Simulation summary

H-containing P_Si complex near the SiO2/Si(001) interface (model no. 3), 7.7 angstroms inside the silicon from interface 1 by HISS (remark: one site in one model; the passivant doesn't stay bonded at the defect; not checked against measurements) -> energy of the passivation reaction with respect to free H2 molecules, for a Fermi level at the center of the Si bandgap (negative values exothermic) 1.34 eV